Computed values

* C_Si near the interface of SiO₂ with the polar (0001) and (000-1) faces of 4H-SiC, in 4H-SiC, 1.4 Å from C-face SiO₂/4H-SiC(000-1) interface 2, site coordinated by 4 C: HSE06 (remark: one site in one model; one charge is only metastable; includes a wider rearrangement of the stack; this method missed its lab check) (-1/-2) charge transition level above the VBM of amorphous SiO₂ 5.69 eV, Ec − E(-1/-2), amorphous SiO₂ 1.78 eV